Relaxed structures from a DFT study of MeOH adsorbed on hydroxylated monoclinic ZrO2(001), with 7.5 bridging OH per nm²

They can include metastable forms and reference structures, such as a clean host or a free molecule. Learned potentials proposed many of the starting structures, and made any amorphous part.

A slab (CH20O73Zr32), relaxed in r2SCAN+rVV10 with the first 36 atoms held:
126
Lattice="10.2553 0 0 0 10.4642 0 0 0 29" pbc="T T F"
H 3.344 1.965 5.001
H 8.471 1.965 5.001
H 3.344 7.197 5
H 8.47 7.197 5.002
O 3.894 1.322 5.456
O 9.021 1.323 5.457
O 3.893 6.554 5.456
O 9.021 6.554 5.457
H 0.603 0.282 5.557
H 5.73 0.278 5.562
H 0.602 5.511 5.561
H 5.73 5.51 5.561
O 4.349 3.903 5.783
O 9.478 3.904 5.783
O 4.349 9.136 5.783
O 9.477 9.136 5.783
O 1.222 0.825 6.076
O 6.349 0.824 6.078
O 1.222 6.057 6.077
O 6.349 6.056 6.077
Zr 3.026 5.014 6.702
Zr 8.153 5.014 6.702
Zr 3.026 10.246 6.702
Zr 8.154 10.246 6.702
Zr 5.121 2.435 6.93
Zr 10.249 2.435 6.93
Zr 5.122 7.667 6.93
Zr 10.249 7.667 6.93
O 1.74 3.493 7.247
O 6.868 3.492 7.246
O 1.74 8.725 7.247
O 6.868 8.724 7.247
O 3.649 1.244 8.036
O 8.777 1.244 8.037
O 3.649 6.476 8.036
O 8.777 6.476 8.037
O 4.068 3.923 8.336
O 9.197 3.924 8.336
O 4.066 9.156 8.343
O 9.199 9.158 8.341
O 0.862 1.637 8.848
O 5.988 1.639 8.843
O 0.862 6.871 8.844
O 5.99 6.871 8.838
Zr 2.497 2.802 9.241
Zr 7.626 2.797 9.237
Zr 2.492 8.037 9.245
Zr 7.624 8.031 9.238
Zr 4.759 0.224 9.675
Zr 9.894 0.221 9.683
Zr 4.755 5.458 9.671
Zr 9.885 5.455 9.672
O 1.306 4.278 9.997
O 6.439 4.282 9.983
O 1.315 9.514 10.01
O 6.444 9.519 9.986
O 3.186 1.338 10.636
O 8.319 1.334 10.634
O 3.182 6.572 10.631
O 8.318 6.569 10.62
O 3.655 3.882 10.915
O 8.783 3.874 10.915
O 3.661 9.117 10.938
O 8.792 9.11 10.926
O 5.53 6.167 11.546
O 0.405 0.924 11.584
O 5.535 0.929 11.556
O 0.403 6.162 11.563
Zr 2.09 4.992 11.876
Zr 7.218 4.999 11.857
Zr 2.11 10.232 11.906
Zr 7.214 10.216 11.873
Zr 4.34 2.416 12.308
Zr 9.462 2.416 12.312
Zr 4.338 7.65 12.316
Zr 9.498 7.663 12.31
O 0.852 3.56 12.695
O 5.99 3.576 12.679
O 0.904 8.782 12.697
O 6.024 8.754 12.656
O 2.765 1.308 13.245
O 7.87 1.294 13.235
O 2.757 6.532 13.228
O 7.925 6.522 13.206
O 3.195 3.981 13.489
O 8.33 3.984 13.488
O 8.35 9.216 13.511
O 3.24 9.231 13.557
O 5.078 1.768 14.275
O 10.139 1.787 14.35
O 5.104 6.928 14.281
O 10.219 7.004 14.335
Zr 1.687 2.775 14.608
Zr 6.834 2.806 14.58
Zr 1.726 8.041 14.633
Zr 6.86 7.96 14.567
Zr 3.798 5.435 14.849
Zr 8.96 5.441 14.842
Zr 8.876 0.226 14.876
Zr 3.811 0.272 14.954
O 5.608 9.513 15.345
O 0.529 4.443 15.446
O 5.639 4.42 15.433
O 0.462 9.678 15.409
O 2.304 1.264 15.772
O 7.492 1.313 15.818
O 7.617 6.519 15.776
O 2.492 6.555 15.795
H 1.089 10.33 15.794
H 1.152 5.031 15.914
H 6.266 5.013 15.89
H 6.194 9.945 15.982
O 2.99 3.836 16.06
O 8.107 3.875 16.059
O 2.929 9.144 16.149
O 8.034 9.118 16.098
H 3.583 3.193 16.467
H 8.661 3.22 16.491
H 3.494 8.457 16.515
H 8.595 8.472 16.536
H 5.856 1.248 16.774
O 4.881 1.188 16.899
C 4.566 0.717 18.218
H 3.482 0.652 18.269
H 5 10.193 18.39
H 4.936 1.42 18.964

A slab (CH20O73Zr32), relaxed in r2SCAN+rVV10 with the first 36 atoms held:
126
Lattice="10.2553 0 0 0 10.4642 0 0 0 29" pbc="T T F"
H 3.344 1.965 5.001
H 8.471 1.965 5.001
H 3.344 7.197 5
H 8.47 7.197 5.002
O 3.894 1.322 5.456
O 9.021 1.323 5.457
O 3.893 6.554 5.456
O 9.021 6.554 5.457
H 0.603 0.282 5.557
H 5.73 0.278 5.562
H 0.602 5.511 5.561
H 5.73 5.51 5.561
O 4.349 3.903 5.783
O 9.478 3.904 5.783
O 4.349 9.136 5.783
O 9.477 9.136 5.783
O 1.222 0.825 6.076
O 6.349 0.824 6.078
O 1.222 6.057 6.077
O 6.349 6.056 6.077
Zr 3.026 5.014 6.702
Zr 8.153 5.014 6.702
Zr 3.026 10.246 6.702
Zr 8.154 10.246 6.702
Zr 5.121 2.435 6.93
Zr 10.249 2.435 6.93
Zr 5.122 7.667 6.93
Zr 10.249 7.667 6.93
O 1.74 3.493 7.247
O 6.868 3.492 7.246
O 1.74 8.725 7.247
O 6.868 8.724 7.247
O 3.649 1.244 8.036
O 8.777 1.244 8.037
O 3.649 6.476 8.036
O 8.777 6.476 8.037
O 4.071 3.925 8.341
O 9.193 3.924 8.344
O 4.069 9.156 8.336
O 9.195 9.154 8.336
O 0.865 1.635 8.832
O 5.99 1.638 8.843
O 0.863 6.867 8.84
O 5.99 6.868 8.847
Zr 2.496 2.799 9.237
Zr 7.619 2.805 9.247
Zr 2.498 8.028 9.237
Zr 7.625 8.034 9.242
Zr 4.758 0.223 9.67
Zr 9.883 0.227 9.67
Zr 4.767 5.453 9.684
Zr 9.887 5.457 9.676
O 1.314 4.284 9.989
O 6.442 4.281 10.012
O 1.308 9.51 9.985
O 6.434 9.509 9.998
O 3.193 1.337 10.617
O 8.31 1.34 10.631
O 3.192 6.566 10.635
O 8.313 6.571 10.639
O 3.663 3.879 10.927
O 8.788 3.887 10.941
O 3.655 9.106 10.917
O 8.782 9.116 10.919
O 0.411 0.947 11.531
O 5.534 0.933 11.559
O 0.412 6.17 11.551
O 5.534 6.159 11.583
Zr 2.086 4.986 11.873
Zr 7.24 5.002 11.911
Zr 2.089 10.232 11.854
Zr 7.216 10.223 11.877
Zr 4.373 2.432 12.307
Zr 9.466 2.416 12.314
Zr 4.335 7.646 12.314
Zr 9.466 7.646 12.313
O 0.888 3.535 12.662
O 6.029 3.558 12.7
O 0.852 8.824 12.688
O 5.976 8.795 12.696
O 2.801 1.289 13.198
O 7.882 1.301 13.225
O 2.74 6.527 13.239
O 7.891 6.538 13.255
O 3.222 3.983 13.511
O 3.198 9.214 13.491
O 8.32 9.211 13.498
O 8.369 3.999 13.565
O 10.249 1.665 14.251
O 5.091 1.773 14.331
O 10.212 6.994 14.265
O 5.021 7.009 14.352
Zr 1.738 2.726 14.555
Zr 6.851 2.817 14.633
Zr 1.7 8.048 14.581
Zr 6.815 8.008 14.61
Zr 3.83 0.213 14.839
Zr 8.921 0.215 14.845
Zr 3.736 5.461 14.883
Zr 8.952 5.5 14.973
O 0.458 4.231 15.336
O 5.573 4.443 15.421
O 5.642 9.669 15.443
O 0.484 9.631 15.469
O 2.488 1.291 15.771
O 7.63 1.346 15.794
O 7.493 6.543 15.802
O 2.384 6.575 15.827
H 6.196 5.055 15.863
H 1.118 10.22 15.92
H 6.262 10.233 15.94
O 2.884 3.892 16.105
H 0.914 4.5 16.144
O 2.966 9.126 16.066
O 8.074 9.116 16.075
O 8.017 3.929 16.156
H 3.452 3.25 16.539
H 3.518 8.46 16.483
H 8.648 8.472 16.495
H 8.557 3.248 16.567
H 0.871 6.381 16.71
O 10.171 6.208 16.923
H 8.677 6.847 18.144
C 9.764 6.906 18.101
H 10.079 7.953 18.058
H 10.192 6.437 18.988

A slab (CH20O73Zr32), relaxed in r2SCAN+rVV10 with the first 36 atoms held:
126
Lattice="10.2553 0 0 0 10.4642 0 0 0 29" pbc="T T F"
H 3.344 1.965 5.001
H 8.471 1.965 5.001
H 3.344 7.197 5
H 8.47 7.197 5.002
O 3.894 1.322 5.456
O 9.021 1.323 5.457
O 3.893 6.554 5.456
O 9.021 6.554 5.457
H 0.603 0.282 5.557
H 5.73 0.278 5.562
H 0.602 5.511 5.561
H 5.73 5.51 5.561
O 4.349 3.903 5.783
O 9.478 3.904 5.783
O 4.349 9.136 5.783
O 9.477 9.136 5.783
O 1.222 0.825 6.076
O 6.349 0.824 6.078
O 1.222 6.057 6.077
O 6.349 6.056 6.077
Zr 3.026 5.014 6.702
Zr 8.153 5.014 6.702
Zr 3.026 10.246 6.702
Zr 8.154 10.246 6.702
Zr 5.121 2.435 6.93
Zr 10.249 2.435 6.93
Zr 5.122 7.667 6.93
Zr 10.249 7.667 6.93
O 1.74 3.493 7.247
O 6.868 3.492 7.246
O 1.74 8.725 7.247
O 6.868 8.724 7.247
O 3.649 1.244 8.036
O 8.777 1.244 8.037
O 3.649 6.476 8.036
O 8.777 6.476 8.037
O 4.067 3.925 8.342
O 9.199 3.925 8.338
O 4.069 9.157 8.337
O 9.197 9.157 8.337
O 0.86 1.639 8.845
O 5.988 1.641 8.846
O 0.862 6.87 8.847
O 5.986 6.873 8.846
Zr 2.493 2.802 9.243
Zr 7.626 2.8 9.238
Zr 2.497 8.033 9.24
Zr 7.625 8.031 9.238
Zr 4.757 0.224 9.675
Zr 9.884 0.223 9.674
Zr 4.758 5.456 9.676
Zr 9.893 5.453 9.679
O 1.317 4.284 10.003
O 6.445 4.29 9.983
O 1.309 9.512 9.994
O 6.439 9.514 9.99
O 3.185 1.339 10.629
O 8.315 1.337 10.626
O 3.185 6.569 10.634
O 8.318 6.567 10.628
O 3.662 3.882 10.933
O 8.793 3.876 10.919
O 3.657 9.11 10.916
O 8.783 9.11 10.918
O 0.403 0.927 11.564
O 5.522 0.92 11.567
O 0.403 6.154 11.579
O 5.527 6.153 11.567
Zr 2.105 4.999 11.896
Zr 7.217 4.985 11.87
Zr 2.093 10.226 11.872
Zr 7.215 10.224 11.872
Zr 4.345 2.425 12.315
Zr 9.487 2.425 12.308
Zr 4.344 7.652 12.312
Zr 9.463 7.651 12.308
O 0.9 3.544 12.689
O 6.029 3.517 12.654
O 0.861 8.793 12.688
O 6 8.789 12.687
O 2.766 1.3 13.226
O 7.913 1.289 13.217
O 2.768 6.538 13.241
O 7.877 6.522 13.221
O 3.237 3.996 13.539
O 8.35 3.976 13.496
O 3.202 9.218 13.488
O 8.332 9.209 13.501
O 5.086 1.749 14.325
O 10.213 1.767 14.336
O 5.062 7.013 14.315
O 10.163 7.018 14.324
Zr 1.726 2.792 14.62
Zr 6.861 2.756 14.589
Zr 1.692 8.015 14.6
Zr 6.841 8.011 14.612
Zr 3.806 0.21 14.847
Zr 8.921 5.445 14.849
Zr 8.947 0.208 14.851
Zr 3.812 5.483 14.925
O 5.662 4.404 15.328
O 0.5 4.441 15.397
O 0.53 9.673 15.441
O 5.645 9.661 15.426
O 2.473 1.3 15.79
O 7.606 1.294 15.782
H 6.265 5.004 15.805
H 1.125 5.11 15.764
O 2.281 6.483 15.765
O 7.57 6.531 15.79
H 1.154 10.281 15.885
H 6.268 10.255 15.887
O 2.957 3.88 16.122
O 8.082 3.878 16.081
O 3.003 9.068 16.059
O 8.104 9.107 16.077
H 3.654 8.46 16.427
H 3.519 3.194 16.494
H 8.65 3.227 16.502
H 8.662 8.455 16.508
O 4.427 6.289 17.102
H 3.491 6.313 17.364
H 6.274 5.781 17.799
C 5.239 5.685 18.122
H 4.984 4.63 18.243
H 5.101 6.216 19.064

A slab (CH20O73Zr32), relaxed in r2SCAN+rVV10 with the first 36 atoms held:
126
Lattice="10.2553 0 0 0 10.4642 0 0 0 29" pbc="T T F"
H 3.344 1.965 5.001
H 8.471 1.965 5.001
H 3.344 7.197 5
H 8.47 7.197 5.002
O 3.894 1.322 5.456
O 9.021 1.323 5.457
O 3.893 6.554 5.456
O 9.021 6.554 5.457
H 0.603 0.282 5.557
H 5.73 0.278 5.562
H 0.602 5.511 5.561
H 5.73 5.51 5.561
O 4.349 3.903 5.783
O 9.478 3.904 5.783
O 4.349 9.136 5.783
O 9.477 9.136 5.783
O 1.222 0.825 6.076
O 6.349 0.824 6.078
O 1.222 6.057 6.077
O 6.349 6.056 6.077
Zr 3.026 5.014 6.702
Zr 8.153 5.014 6.702
Zr 3.026 10.246 6.702
Zr 8.154 10.246 6.702
Zr 5.121 2.435 6.93
Zr 10.249 2.435 6.93
Zr 5.122 7.667 6.93
Zr 10.249 7.667 6.93
O 1.74 3.493 7.247
O 6.868 3.492 7.246
O 1.74 8.725 7.247
O 6.868 8.724 7.247
O 3.649 1.244 8.036
O 8.777 1.244 8.037
O 3.649 6.476 8.036
O 8.777 6.476 8.037
O 4.067 3.924 8.341
O 9.196 3.924 8.341
O 4.068 9.156 8.341
O 9.197 9.155 8.339
O 0.866 1.631 8.834
O 5.99 1.638 8.843
O 0.866 6.863 8.838
O 5.99 6.869 8.842
Zr 2.495 2.8 9.24
Zr 7.624 2.8 9.242
Zr 2.495 8.031 9.241
Zr 7.624 8.032 9.241
Zr 4.759 0.225 9.675
Zr 9.888 0.225 9.673
Zr 4.759 5.457 9.677
Zr 9.885 5.457 9.676
O 1.303 4.271 10.007
O 6.437 4.279 9.998
O 1.306 9.504 10.002
O 6.44 9.514 9.995
O 3.19 1.339 10.625
O 8.317 1.336 10.628
O 3.188 6.57 10.633
O 8.317 6.57 10.627
O 3.656 3.882 10.926
O 8.785 3.881 10.929
O 3.658 9.114 10.928
O 8.789 9.112 10.926
O 0.418 0.949 11.545
O 5.533 0.934 11.563
O 0.413 6.18 11.555
O 5.535 6.167 11.56
Zr 2.088 4.994 11.881
Zr 7.221 4.993 11.88
Zr 2.094 10.229 11.878
Zr 7.218 10.225 11.877
Zr 4.349 2.426 12.313
Zr 9.475 2.415 12.317
Zr 4.347 7.653 12.315
Zr 9.481 7.658 12.315
O 0.85 3.591 12.716
O 5.998 3.568 12.695
O 0.867 8.813 12.712
O 6 8.792 12.686
O 2.774 1.295 13.217
O 7.889 1.296 13.223
O 2.759 6.529 13.238
O 7.911 6.527 13.22
O 3.206 3.978 13.507
O 8.337 3.976 13.52
O 3.214 9.21 13.517
O 8.338 9.209 13.508
O 10.226 1.713 14.285
O 5.081 1.771 14.33
O 5.092 6.98 14.304
O 10.231 6.979 14.329
Zr 1.705 2.803 14.619
Zr 6.845 2.791 14.622
Zr 1.724 8.035 14.621
Zr 6.845 8.013 14.606
Zr 3.797 0.242 14.86
Zr 8.93 0.22 14.858
Zr 8.938 5.447 14.865
Zr 3.809 5.452 14.857
O 0.437 4.324 15.449
O 5.623 4.433 15.426
O 5.621 9.649 15.419
O 0.491 9.641 15.458
O 7.622 1.342 15.792
O 2.471 1.351 15.787
O 2.569 6.633 15.829
O 7.595 6.553 15.779
H 6.243 5 15.922
H 1.106 10.2 15.967
H 6.232 10.186 15.954
O 2.939 3.932 16.095
O 8.041 3.922 16.117
O 8.06 9.135 16.09
O 2.94 9.18 16.109
H 0.769 4.633 16.334
H 8.598 3.26 16.535
H 3.507 8.516 16.511
H 3.463 3.287 16.577
H 8.592 8.485 16.558
H 10.223 7.125 17.083
H 1.835 5.916 17.237
O 1.107 5.51 17.759
C 0.149 6.528 17.991
H 9.467 6.058 18.29
H 0.472 7.215 18.779
